Computed values

Compound; System; Theory; Remark; Result
isolated Br⁰–I⁰ atom pair; lowest-lying state found, measured from the free-atom dissociation limit; scalar-relativistic r2SCAN; not checked against measurements; "interaction energy ΔE_int at 0.3 Å 10862.9 eV; interaction energy ΔE_int at 0.35 Å 7414.1 eV; interaction energy ΔE_int at 0.4 Å 5160.7 eV; interaction energy ΔE_int at 0.45 Å 3647.2 eV; interaction energy ΔE_int at 0.5 Å 2666.5 eV; interaction energy ΔE_int at 0.6 Å 1534.8 eV"
the reaction Ti(N(CH3)2)2Cl* + AlH(CH3)2Cl* → TiH(N(CH3)2)2Cl* + Al(CH3)2Cl* on Al-terminated Al3Ti(110); -; harmonic transition-state theory on optB88-vdW//rev-vdW-DF2; "the same calculation in rev-vdW-DF2 missed its lab check on barriers; only an estimate, as no saddle converged"; "log10 of the forward rate constant in s⁻¹ at 200 °C, per site at unit coverages 7.8; log10 of the forward rate constant in s⁻¹ at 300 °C, per site at unit coverages 8.5; log10 of the forward rate constant in s⁻¹ at 400 °C, per site at unit coverages 9.1"
clean GaN(10-10) slab; "N atom (in C6H18HfN3; bonded to 2 C and Hf) of the adsorbed product of the step Hf(NMe2)4 → Hf(NMe2)3* + NMe2*, adsorbate coverage of 1.01 per nm²"; HSE06 ΔSCF on r2SCAN+rVV10 geometries; "its lab check passed, but had no case like this; the product may have lower forms"; "N 1s core-level binding energy (CLBE, from the surface's pre-adsorption vacuum level, aligned to one measured peak) 403.31 eV; ΔBE(N 1s) vs. the substrate peak 1.52 eV"
H-covered Ge(001)-2×1; reaction H* + H* → H2(g) (recombinative desorption) at the two atoms of one dimer (Ge-H and Si-H), surface supercell of 2.56 nm²; r2SCAN+rVV10; "this method missed its lab check on barriers; a higher saddle may lie on the way; other bonds change too; the surface rearranged as it relaxed"; "ΔE‡ 2.22 eV; ΔE‡_rev (adsorbed products) 0.51 eV"
gaseous SiMe(OMe)3; name: trimethoxy(methyl)silane; CCSD(T)//ωB97X-D3(BJ); not checked against measurements; "vertical ionization energy 10.54 eV; adiabatic ionization potential 9.71 eV"
Σ3 (111)[1-10] symmetric tilt grain boundary in bcc Mo; loaded normal to the GB at 0 K, lateral dimensions fixed, 30-site bicrystal, minimum width 4.5 Å, GB spacing 14 Å, 450 eV cutoff, strain relative to the clean bicrystal length, tension positive; RPBE; -; "normal stress at 18% strain 31.9 GPa; normal stress at 21% strain 33.9 GPa"
amorphous In-Ga-Zn-O (In:Ga:Zn = 5:1:3); "In atom (bonded to 6 O; 3.72 Å from the defect) at interstitial H (charge -1; as H on metal; nearest metals In at 1.8 Å, Ga at 2.0 Å, Ga at 2.6 Å, Zn at 2.8 Å and In at 3.4 Å)"; r²SCAN; "not checked against measurements; a learned potential made the glass; usually not the lowest form at this charge; without the cell's charged background, about 0.2 eV higher per unit of positive charge; with the core hole its sign may differ"; "initial-state ΔBE(In 1s) vs. the In mean in the defect-free film -0.19 eV; ΔEB(In 1s, initial state) with respect to the same site in the defect-free cell 0.03 eV"
molybdenum at the Σ5 (210)[001] symmetric tilt grain boundary in bcc tungsten; lowest-energy site, one solute atom per 0.90 nm²; r²SCAN; -; "smallest Mo-W spacing around the Mo solute 2.50 Å; net atomic charge of the Mo solute (Bader) 0.07 e; V_Vor(Mo solute) 16.7 Å³"